First-principles data

Calculations on the aqueous oxidation of the Ge-Ge bond of GeH(GeH3)(SiH3)-GeH3 (a cluster model of SiGe) by peracetic acid (3 additional explicit water molecules, 1 M etchant, single-step oxidation) with PBE0-D3(BJ)/SMD//B3LYP-D4 (remark: this method missed its lab check; the change with temperature is unreliable; B3LYP-D4 and ωB97M-V disagree, so the saddle may be misplaced; ωB97M-V's barriers for Ge and SiGe are far above those from measured etch rates) yield a base-10 logarithm of the per-bond Eyring rate in s⁻¹ at 80 °C and an etchant concentration of 1 mol L⁻¹ of -8.3.
With LC-ωPBE-D3(BJ)/SMD//B3LYP-D4, we obtain for the aqueous cleavage of the Si-C bond of Si(OH)3-CH(SiH3)2 (a cluster model of SiC or SiCO) by F⁻ (3 further explicit waters, etchant at 1 mol/L, associative path) (remark: this method missed its lab check; the change with temperature is unreliable) a base-10 logarithm of the per-bond Eyring rate in s⁻¹ at 80 °C and an etchant concentration of 1 mol L⁻¹ of -7.5.
With r2SCAN-D4/SMD//B3LYP-D4, we obtain for the aqueous cleavage of the Ge-Ge bond of GeH3-GeH3 (a cluster model of germanium) by OH⁻ (microsolvated by 3 additional H2O, c(etchant) = 1 mol/L, direct path without an adduct) (remark: this method missed its lab check; the change with temperature is unreliable; ωB97M-V's barriers for Ge and SiGe are far above those from measured etch rates) a base-10 logarithm of the per-bond Eyring rate in s⁻¹ at 80 °C and an etchant concentration of 1 mol L⁻¹ of -2.2.
Calculations on the aqueous cleavage of the Al-Sb bond of Al(OH)2(H2O)-SbH2 (a cluster model of AlSb) by water (3 further explicit waters, in pure water, hydrolysis) with LC-ωPBE-D3(BJ)/SMD//B3LYP-D4 (remark: this method missed its lab check; the change with temperature is unreliable; the metal has fewer neighbors than in many solids, so may react far more easily than its film; the metal may hold too few waters; ωB97M-V's barriers on metals are below measured ones) yield a log10 of the Eyring rate constant per bond (s⁻¹) in pure water at 80 °C of 8.3 and a log10 of the Eyring rate constant per bond (s⁻¹) in pure water at 160 °C of 7.8.
With ωB97M-V/C-PCM//B3LYP-D4, we obtain for HF attack on a GeH2(SiH3)-SiH3 cluster representing SiGe with Ge–Si bond rupture in aqueous medium (microsolvated by 3 additional H2O, c(etchant) = 1 mol/L, direct path without an adduct) (remark: this method missed its lab check; the change with temperature is unreliable; ωB97M-V's barriers for Ge and SiGe are far above those from measured etch rates) a base-10 logarithm of the per-bond Eyring rate in s⁻¹ at 80 °C and an etchant concentration of 1 mol L⁻¹ of -15.3.
With PBE0-D3(BJ)/SMD//B3LYP-D4, we obtain for Ge–Si oxidation by HO2⁻(aq) in SiGe modeled as the Ge(OH)3-SiH3 cluster (microsolvated by 3 additional H2O, c(etchant) = 1 mol/L, oxidation in multiple steps) (remark: this method missed its lab check; the change with temperature is unreliable; ωB97M-V's barriers for Ge and SiGe are far above those from measured etch rates) a base-10 logarithm of the per-bond Eyring rate in s⁻¹ at 80 °C and an etchant concentration of 1 mol L⁻¹ of 2.9.
Calculations on Si–N bond cleavage in Si(OH)3-NHSiH3 (silicon nitride cluster model) via acid hydrolysis with aqueous H3O⁺ (associative attack at 1 molar etchant, with 3 more water molecules included explicitly) with LC-ωPBE-D3(BJ)/SMD//B3LYP-D4 (remark: this method missed its lab check; the change with temperature is unreliable; ωB97M-V's Si-N barriers are far below those from measured etch rates) yield a base-10 logarithm of the per-bond Eyring rate in s⁻¹ at 80 °C and an etchant concentration of 1 mol L⁻¹ of 4.1 and a base-10 logarithm of the per-bond Eyring rate in s⁻¹ at 160 °C and an etchant concentration of 1 mol L⁻¹ of 3.7.
Calculations on the aqueous-phase reaction Si(GeH3)2(OH)-SiH3 + HF2⁻ (Si–Si cleavage, SiGe cluster model) (associative attack at 1 molar etchant, with 3 more water molecules included explicitly) with ωB97M-V/C-PCM//B3LYP-D4 (remark: this method missed its lab check; the change with temperature is unreliable) yield a base-10 logarithm of the per-bond Eyring rate in s⁻¹ at 80 °C and an etchant concentration of 1 mol L⁻¹ of 0.2.
Calculations on OH⁻ attack on Si(SiH3)3–F (molecular model of silicon after a halogen etch) in water with rupture of the Si–F bond (no further explicit waters, etchant at 1 mol/L, associative path) with ωB97M-V/C-PCM//B3LYP-D4 (remark: this method missed its lab check; the change with temperature is unreliable; with so few waters the separated reactants lie too high, so the etchant seems too reactive) yield a base-10 logarithm of the per-bond Eyring rate in s⁻¹ at 80 °C and an etchant concentration of 1 mol L⁻¹ of 8.1.
With ωB97M-V/C-PCM//B3LYP-D4, we obtain for the aqueous cleavage of the Si-H bond of Si(OSiH3)3-H (a cluster model of silicon's native oxide) by F⁻ with NH4⁺ (extra explicit H2O: 3, etchant: 1 mol/L, preassociated, mechanism: associative) (remark: this method missed its lab check; the change with temperature is unreliable; B3LYP-D4 and ωB97M-V disagree, so the saddle may be misplaced) a log10 of the reaction rate per bond in 1/s from the Eyring equation at 80 °C with the preassociated etchant complex at 1 M of -0.6.
Calculations on the aqueous cleavage of the In-O bond of In(OH)2(H2O)-OIn(OH)2(H2O) (a cluster model of In2O3) by oxalic acid (3 further explicit waters, etchant at 1 mol/L, a path on which the metal first binds the new group) with r2SCAN-D4/SMD//B3LYP-D4 (remark: this method missed its lab check; the change with temperature is unreliable; rough, as its top isn't a saddle; the metal has fewer neighbors than in many solids, so may react far more easily than its film; the metal may hold too few waters; ωB97M-V's barriers on metals are below measured ones; forms with a further bridge, which can be much lower, were left out) yield a base-10 logarithm of the per-bond Eyring rate in s⁻¹ at 80 °C and an etchant concentration of 1 mol L⁻¹ of 5.0.
With r2SCAN-D4/SMD//B3LYP-D4, we obtain for NH3-induced B–O bond rupture in aqueous solution for the borosilicate glass model B(OH)2-OSi(OH)3 (associative attack at 1 molar etchant, with 3 more water molecules included explicitly) (remark: this method missed its lab check; the change with temperature is unreliable) a base-10 logarithm of the per-bond Eyring rate in s⁻¹ at 80 °C and an etchant concentration of 1 mol L⁻¹ of -2.0.
Calculations on the aqueous cleavage of the Si-H bond of Si-H at a corner of a ten-atom cage cut from silicon and capped with H, as on a (111) face (a cluster model of silicon) by HF2⁻ (associative attack at 1 molar etchant, with 3 more water molecules included explicitly) with r2SCAN-D4/SMD//B3LYP-D4 (remark: this method missed its lab check; the change with temperature is unreliable) yield a base-10 logarithm of the per-bond Eyring rate in s⁻¹ at 80 °C and an etchant concentration of 1 mol L⁻¹ of -4.5.
With ωB97M-V/C-PCM//B3LYP-D4, we obtain for HF attack on a NbO(OH)2-ONbO(OH)2 cluster representing Nb2O5 with Nb–O bond rupture in aqueous medium (plus 3 explicit H2O, etchant conc. 1 M, route beginning with attachment of the incoming group to the metal) (remark: this method missed its lab check; the change with temperature is unreliable; a lower path may exist; the metal has fewer neighbors than in many solids, so may react far more easily than its film; the metal may hold too few waters; ωB97M-V's barriers on metals are below measured ones; forms with a further bridge, which can be much lower, were left out) a base-10 logarithm of the per-bond Eyring rate in s⁻¹ at 80 °C and an etchant concentration of 1 mol L⁻¹ of -0.4.
With r2SCAN-D4/SMD//B3LYP-D4, we obtain for the aqueous cleavage of the Zr-O bond of Zr(OH)3-OSi(OH)3 (a cluster model of a silicate of Zr) by H2O2 (keeping its O-O bond) (3 further explicit waters, etchant at 1 mol/L, a path on which the metal first binds the new group) (remark: this method missed its lab check; the change with temperature is unreliable; the metal has fewer neighbors than in many solids, so may react far more easily than its film; the metal may hold too few waters; ωB97M-V's barriers on metals are below measured ones; forms with a further bridge, which can be much lower, were left out) a base-10 logarithm of the per-bond Eyring rate in s⁻¹ at 80 °C and an etchant concentration of 1 mol L⁻¹ of 7.4.
With LC-ωPBE-D3(BJ)/SMD//B3LYP-D4, we obtain for the aqueous cleavage of the Si-N bond of SiH-NH at a corner of the cage Si4(NH)6, whose other corners bear H (a cluster model of silicon nitride) by HF with H3O⁺ (3 further explicit waters, etchant at 1 mol/L, its parts already together, associative path) (remark: this method missed its lab check; in ωB97M-V/SMD the path only runs downhill; the change with temperature is unreliable; ωB97M-V's Si-N barriers are far below those from measured etch rates) a log10 of the reaction rate per bond in 1/s from the Eyring equation at 80 °C with the preassociated etchant complex at 1 M of 12.6.
Calculations on the aqueous cleavage of the Si-F bond of Si(OSiH3)(OH)2-F (a cluster model of fluorinated SiO2) by OH⁻ (associative attack at 1 molar etchant, with 3 more water molecules included explicitly) with ωB97M-V/C-PCM//B3LYP-D4 (remark: this method missed its lab check; the change with temperature is unreliable) yield a base-10 logarithm of the per-bond Eyring rate in s⁻¹ at 80 °C and an etchant concentration of 1 mol L⁻¹ of 6.1.
With DLPNO-CCSD(T)/CBS//B3LYP-D4 plus ωB97M-V/SMD solvation, we obtain for the aqueous oxidation of the Ge-H bond of GeF3-H by HO2⁻ (3 further explicit waters, etchant at 1 mol/L, multistep oxidation) (remark: this method missed its lab check; the change with temperature is unreliable; ωB97M-V's barriers for Ge and SiGe are far above those from measured etch rates) a base-10 logarithm of the per-bond Eyring rate in s⁻¹ at 80 °C and an etchant concentration of 1 mol L⁻¹ of -5.0.
With PBE0-D3(BJ)/SMD//B3LYP-D4, we obtain for the aqueous oxidation of the Ge-Si bond of Ge(OH)3-SiH3 (a cluster model of SiGe) by H2O2 (3 further explicit waters, etchant at 1 mol/L, multistep oxidation) (remark: this method missed its lab check; the change with temperature is unreliable; ωB97M-V's barriers for Ge and SiGe are far above those from measured etch rates) a base-10 logarithm of the per-bond Eyring rate in s⁻¹ at 80 °C and an etchant concentration of 1 mol L⁻¹ of 0.2.
With r2SCAN-D4/SMD//B3LYP-D4, we obtain for the aqueous cleavage of the Zr-N bond of Zr(OH)3-NH2 (a cluster model of the oxidised surface of a nitride of Zr) by HCl (3 further explicit waters, etchant at 1 mol/L, its parts already together, a path on which the metal first binds the new group) (remark: this method missed its lab check; the change with temperature is unreliable; the metal has fewer neighbors than in many solids, so may react far more easily than its film; the metal may hold too few waters; ωB97M-V's barriers on metals are below measured ones) a log10 of the reaction rate per bond in 1/s from the Eyring equation at 80 °C with the preassociated etchant complex at 1 M of 4.8.
Calculations on the aqueous cleavage of the Ga-O bond of Ga(OH)2(H2O)-OIn(OH)2(H2O) (a cluster model of an oxide of In, Ga, Zn or Sn, such as IGZO or ITO) by H2O2 (keeping its O-O bond) (3 further explicit waters, etchant at 1 mol/L, a path on which the metal first binds the new group) with ωB97M-V/C-PCM//B3LYP-D4 (remark: this method missed its lab check; the change with temperature is unreliable; the metal has fewer neighbors than in many solids, so may react far more easily than its film; the metal may hold too few waters; ωB97M-V's barriers on metals are below measured ones; forms with a further bridge, which can be much lower, were left out) yield a base-10 logarithm of the per-bond Eyring rate in s⁻¹ at 80 °C and an etchant concentration of 1 mol L⁻¹ of 6.4.
With ωB97M-V/C-PCM//B3LYP-D4, we obtain for the aqueous cleavage of the Si-N bond of Si(NH2)2F-NHSiH3 (a cluster model of silicon nitride) by NH2OH (by its O) (associative attack at 1 molar etchant, with 3 more water molecules included explicitly) (remark: this method missed its lab check; the change with temperature is unreliable; probably overstates the barrier, as another protonated group would leave first; ωB97M-V's Si-N barriers are far below those from measured etch rates) a base-10 logarithm of the per-bond Eyring rate in s⁻¹ at 80 °C and an etchant concentration of 1 mol L⁻¹ of 3.7.
Calculations on the Si(NHSiH3)3-NH2 + H3PO4 reaction in water (Si–N bond breaking, silicon nitride cluster model) (associative attack at 1 molar etchant, with 3 more water molecules included explicitly) with LC-ωPBE-D3(BJ)/SMD//B3LYP-D4 (remark: this method missed its lab check; the change with temperature is unreliable; ωB97M-V's Si-N barriers are far below those from measured etch rates) yield a base-10 logarithm of the per-bond Eyring rate in s⁻¹ at 80 °C and an etchant concentration of 1 mol L⁻¹ of 8.1 and a base-10 logarithm of the per-bond Eyring rate in s⁻¹ at 160 °C and an etchant concentration of 1 mol L⁻¹ of 7.8.
Calculations on the SiON wet-etch step in which F⁻ cleaves the Si-O bond of the model cluster Si(NHSiH3)(OSiH3)(OH)-OSiH3 in water (associative attack at 1 molar etchant, with 3 more water molecules included explicitly) with LC-ωPBE-D3(BJ)/SMD//B3LYP-D4 (remark: this method missed its lab check; the change with temperature is unreliable) yield a base-10 logarithm of the per-bond Eyring rate in s⁻¹ at 80 °C and an etchant concentration of 1 mol L⁻¹ of -0.5.